Computed values

a-InGaZnO4 cooled at a rate of 270 × 10¹² K/s, Zn atom (neighbours O at 1.92, 1.94 and 2.03 Å; H at 1.59 Å; nearest metal Zn at 2.82 Å; 1.59 Å from the defect) at interstitial H (charge -1; as H on metal; nearest metals Zn at 1.6 Å, In at 1.8 Å, Zn at 3.0 Å, Ga at 3.2 Å and In at 3.3 Å) by r2SCAN (remark: not checked against measurements; a learned potential made the glass; usually not the lowest form at this charge; includes a lasting rearrangement of the glass; without the cell's charged background, about 0.2 eV higher per unit of positive charge; with the core hole its sign may differ) => initial-state chemical shift of the Zn 1s binding energy from its mean in the defect-free film -0.25 eV, change in the atom's initial-state Zn 1s binding energy on introducing the defect 0.34 eV
amorphous indium gallium zinc oxide with an atomic ratio of In:Ga:Zn = 4:2:3, Zn atom (bonded to 4 O; 3.59 Å from the defect) at an O vacancy holding one H (charge +1; as H on metal; the missing O was bonded to 3 In and 1 Zn; nearest metals In at 1.9 Å, Zn at 2.0 Å, In at 2.5 Å, In at 3.1 Å and Zn at 3.5 Å) by r2SCAN (remark: not checked against measurements; a learned potential made the glass; without the cell's charged background, about 0.2 eV higher per unit of positive charge; with the core hole its sign may differ) => initial-state chemical shift of the Zn 1s binding energy from its mean in the defect-free film 0.41 eV, change in the atom's initial-state Zn 1s binding energy on introducing the defect 0.30 eV
amorphous indium gallium zinc oxide with an atomic ratio of In:Ga:Zn = 1:1:2, Zn atom (bonded to 3 O; to 4 O without the defect; 2.17 Å from the defect) at an O vacancy (charge 0; the missing O was bonded to 1 In, 1 Ga and 2 Zn; nearest metals In at 1.5 Å, Zn at 2.2 Å, Zn at 2.3 Å, Ga at 2.7 Å and Zn at 3.5 Å) by r2SCAN (remark: not checked against measurements; a learned potential made the glass; with the core hole its sign may differ) => initial-state chemical shift of the Zn 1s binding energy from its mean in the defect-free film 0.65 eV, change in the atom's initial-state Zn 1s binding energy on introducing the defect 0.48 eV
amorphous In-Ga-Zn oxide (In:Ga:Zn = 1:3:6), Zn atom (bonded to 4 O; to 5 O without the defect; 2.50 Å from the defect) at an O vacancy (charge +2; the missing O was bonded to 1 Ga and 3 Zn; nearest metals Zn at 2.0 Å, Zn at 2.5 Å, Zn at 2.7 Å, Ga at 2.8 Å and Ga at 3.1 Å) by r2SCAN (remark: not checked against measurements; a learned potential made the glass; includes a lasting rearrangement of the glass; without the cell's charged background, about 0.2 eV higher per unit of positive charge; with the core hole its sign may differ) => initial-state chemical shift of the Zn 1s binding energy from its mean in the defect-free film 0.37 eV, change in the atom's initial-state Zn 1s binding energy on introducing the defect 0.08 eV
In-Zn-O in the amorphous phase (In:Zn at. ratio 1:3), Zn atom (bonded to 4 O; 3.70 Å from the defect) at an O vacancy (charge +2; the missing O was bonded to 4 Zn; nearest metals Zn at 2.4 Å, Zn at 2.5 Å, Zn at 2.5 Å, Zn at 2.6 Å and Zn at 2.8 Å) by r2SCAN (remark: not checked against measurements; a learned potential made the glass; without the cell's charged background, about 0.2 eV higher per unit of positive charge; with the core hole its sign may differ) => initial-state chemical shift of the Zn 1s binding energy from its mean in the defect-free film -0.44 eV, change in the atom's initial-state Zn 1s binding energy on introducing the defect 0.05 eV
amorphous In-Ga-Zn oxide (In:Ga:Zn = 3:1:2), Zn atom (bonded to 4 O; 3.43 Å from the defect) at an O vacancy (charge +2; the missing O was bonded to 1 In and 3 Zn; nearest metals Zn at 2.2 Å, In at 2.3 Å, Zn at 2.5 Å, Zn at 2.5 Å and Zn at 3.4 Å) by r2SCAN (remark: not checked against measurements; a learned potential made the glass; without the cell's charged background, about 0.2 eV higher per unit of positive charge; with the core hole its sign may differ) => initial-state chemical shift of the Zn 1s binding energy from its mean in the defect-free film 0.07 eV, change in the atom's initial-state Zn 1s binding energy on introducing the defect -0.03 eV
Ga-Zn-O in the amorphous phase (Ga:Zn at. ratio 1:5), Zn atom (bonded to 3 O; to 4 O without the defect; 2.54 Å from the defect) at an O vacancy (charge +2; the missing O was bonded to 4 Zn; nearest metals Zn at 2.4 Å, Zn at 2.5 Å, Zn at 2.5 Å, Zn at 2.7 Å and Zn at 3.6 Å) by r2SCAN (remark: not checked against measurements; a learned potential made the glass; without the cell's charged background, about 0.2 eV higher per unit of positive charge; with the core hole its sign may differ) => initial-state chemical shift of the Zn 1s binding energy from its mean in the defect-free film 1.45 eV, change in the atom's initial-state Zn 1s binding energy on introducing the defect 1.18 eV
amorphous indium gallium zinc oxide with an atomic ratio of In:Ga:Zn = 1:1:4, Zn atom (bonded to 4 O; 3.54 Å from the defect) at an O vacancy holding two H (charge 0; as two H on metals; the missing O was bonded to 1 In and 3 Zn; nearest metals Zn at 1.9 Å, Zn at 2.1 Å, Zn at 2.3 Å, In at 2.6 Å and Zn at 3.1 Å) by r2SCAN (remark: not checked against measurements; a learned potential made the glass; with the core hole its sign may differ) => initial-state chemical shift of the Zn 1s binding energy from its mean in the defect-free film 0.09 eV, change in the atom's initial-state Zn 1s binding energy on introducing the defect -0.04 eV